With MACE-MPA-0 (machine-learned potential), we obtain for tetragonal Hf₃TaIn₈ in I4/mmm an incompressibility of 83 GPa.
Calculations on cubic Sr₃CeHg₄ in Im3̄m with PET-OMat-S (machine-learned potential) yield an incompressibility of 33 GPa.
With HISS, we obtain for cubic V₂MoFe in Fm3̄m an incompressibility of 251 GPa.
With PET-MAD-S 1.6 (machine-learned potential), we obtain for monoclinic Sc₄CSeS₂ in P2/m an incompressibility of 97 GPa.
Calculations on orthorhombic Sc₂Pd₂ZnAu in Amm2 with PET-MAD-S 1.6 (machine-learned potential) yield an incompressibility of 105 GPa.
Calculations on trigonal CsKPdC₂ in P3m1 with PBEsol yield an incompressibility of 34 GPa.
Calculations on tetragonal HfMo₅Ge₂ in P4̄m2 with MACE-MPA-0 (machine-learned potential) yield an incompressibility of 251 GPa.
Calculations on HgZn3Se2Te2 in Cm with PBEsol yield an incompressibility of 53 GPa.
Calculations on cubic Mg₃Te₂Cl₂ in I2₁3 with PBE0-1/3+SOC yield an incompressibility of 34 GPa.
Calculations on monoclinic K₂CaBr₄ in C2/m with SevenNet-l3i5+D3(BJ) (machine-learned potential) yield an incompressibility of 19 GPa.
With PBEsol, we obtain for monoclinic SrCa₂Ag₂Zn in C2/m an incompressibility of 37 GPa.
Calculations on orthorhombic SnSi₅ in Imm2 with r2SCAN yield an incompressibility of 85 GPa.
Calculations on monoclinic Hf₂SnS₄Se₂ in Cm with HSE06+D3(BJ) yield an incompressibility of 41 GPa.
With PET-OMat-S (machine-learned potential), we obtain for orthorhombic W₂CuRh in Pmm2 an incompressibility of 245 GPa.
With PBEsol, we obtain for tetragonal LiBaScP₂ in I4̄m2 an incompressibility of 49 GPa.
Calculations on In4GaAs4P in Imm2 with PBEsol yield an incompressibility of 60 GPa.
With PET-OMat-S (machine-learned potential), we obtain for trigonal HfZr₂TaN₄ in P3m1 an incompressibility of 262 GPa.
With PET-OMat-S (machine-learned potential), we obtain for Al3P2As in P-4m2 an incompressibility of 77 GPa.
Calculations on tetragonal HfZrZn₂Cu₂Al₂ in P4̄m2 with PET-OMAD-S (machine-learned potential) yield an incompressibility of 117 GPa.
Calculations on tetragonal MgGa₂Te₄ in I4̄ with PBEsol yield an incompressibility of 29 GPa.
Calculations on cubic Sn₃MnO in Pm3̄m with MACE-MPA-0 (machine-learned potential) yield an incompressibility of 79 GPa.
With PBEsol, we obtain for zinc-blende GaSb in F-43m an incompressibility of 51 GPa. In experiments on GaSb (F-43m), the bulk modulus is 55 GPa (crystalline).
Calculations on AuRhTe2 in R-3m with MACE-MPA-0 (machine-learned potential) yield an incompressibility of 71 GPa.
With PET-OMat-S (machine-learned potential), we obtain for tetragonal HfTiMoCu in P4mm an incompressibility of 135 GPa.
Calculations on tetragonal RuTi₂ in I4/mmm with PBEsol yield an incompressibility of 178 GPa.
With PBEsol, we obtain for Pd4Ag4AlGa in Cmmm an incompressibility of 148 GPa.
With HSE06, we obtain for tetragonal Sc₂AgAl in P4/mmm an incompressibility of 82 GPa.
With PET-MAD-S 1.6 (machine-learned potential), we obtain for trigonal Lu₃C₂ in P3̄m1 an incompressibility of 71 GPa.
Calculations on tetragonal TaZnAl₂ in I4/mmm with PBEsol yield an incompressibility of 140 GPa.
With SevenNet-l3i5 (machine-learned potential), we obtain for monoclinic InAlSe₂ in Cc an incompressibility of 21 GPa.
With MACE-MPA-0 (machine-learned potential), we obtain for tetragonal Mg₅SSe₄ in I4/mmm an incompressibility of 63 GPa.
With PET-OMat-S (machine-learned potential), we obtain for tetragonal V₃Cr in P4/mmm an incompressibility of 185 GPa.